At the HSE06 level, Co$_{4}$Ga$_{3}$Al (110) [P4/mmm] (d$_{slab}$ = 6.0 Å) shows a WF of 4.70 eV.

According to r²SCAN, Mg$_{4}$IrPtIn$_{2}$ (11$\bar{2}$0) [P$\bar{6}$m2] (d$_{slab}$ = 6.9 Å) has a WF of 4.16 eV.

At the r²SCAN-L level, CaPd$_{2}$Sn (100) [Pmmn] (d$_{slab}$ = 11.4 Å) shows a WF of 3.56 eV.

At the HISS level, Sr$_{3}$Cu$_{4}$Al$_{2}$ (110) [C2/m] (d$_{slab}$ = 8.0 Å) shows a WF of 2.79 eV.

According to r²SCAN, La$_{5}$RuSn$_{2}$ (010) [Pbam] (d$_{slab}$ = 12.5 Å) has a WF of 2.86 eV.

According to r²SCAN, Hf$_{5}$C$_{4}$N (001) [I4/m] (d$_{slab}$ = 9.2 Å) has a WF of 3.45 eV.

At the r²SCAN level, the (0001) surface of Pt3Pd2Zn4 [P-3m1] (8.0 Å film) shows a WF of 4.98 eV.

According to r²SCAN, the (11-20) surface of Cr2SbTe6 [P-31m] (7.0 Å film) (remark: not the ground state; doubtful) has a WF of 5.32 eV.

According to MVS, Ca$_{4}$Mg (001) [P$\bar{4}$2$_{1}$c] (d$_{slab}$ = 15.4 Å) has a WF of 2.77 eV.

At the HSE06 level, Ta$_{5}$Pd (110) [P4/mmm] (d$_{slab}$ = 9.3 Å) shows a WF of 4.68 eV.

At the HSE06 level, Ti$_{4}$Al$_{3}$ (0001) [P6$_{3}$/m] (d$_{slab}$ = 6.7 Å) shows a WF of 4.43 eV.

At the PBEsol level, the (100) surface of B19 TiPd [Pmma] (13.6 Å film) shows a WF of 4.26 eV.

According to r²SCAN, Ti$_{5}$MoZn$_{4}$ (110) [P4/mmm] (d$_{slab}$ = 8.9 Å) has a WF of 4.47 eV.

According to HSE06, LaCoGe$_{3}$ (100) [I4mm] (d$_{slab}$ = 6.5 Å) has a WF of 4.03 eV.

At the PBEsol level, CaAuIn (100) [Pnma] (d$_{slab}$ = 7.3 Å) shows a WF of 2.83 eV.

At the HSE06 level, ZrCoSi (010) [P2$_{1}$/m] (d$_{slab}$ = 5.7 Å) shows a WF of 4.27 eV.